First-principles data

Compound, Space group, Case, Theory, Relaxation volume of one Au interstitial [Å3], Change in total magnetization of the cell upon insertion of one Au atom [μB]
yttrium aluminum nitride YAl3N4, "Cm, no. 8", Au interstitial defect (Au_{i}), r²SCAN, 28.2, 1